Calculated properties

crystal	symmetry	method	remark	mixing enthalpy with respect to P4/mmm SrCaAsBr and P4/mmm SrCaPBr [meV/atom]
Ca$_2$Sr$_2$AsPBr$_2$	No. 139	AM05	doubtful: it includes the strain energy of another functional's geometry	-0.200